DFT results

Crystal & Symmetry & System & Theory & Remark & Result \\
\hline
quartz-type GeO₂ & - & bromine dopant on an oxygen site (BrO) & r2SCAN & this charge state isn't settled & Bader charge of the Br atom in charge state +3 0.45 e; Bader charge of the Br atom in charge state +1 -0.42 e; Bader charge of the Br atom in charge state -1 -0.40 e \\
ferroelectric LiTaO₃ & R3c, rhombohedral & bromine dopant on an oxygen site (BrO) & r2SCAN & - & Bader charge of the Br atom in charge state +5 1.07 e; Bader charge of the Br atom in charge state +3 0.26 e; Bader charge of the Br atom in charge state +1 -0.62 e \\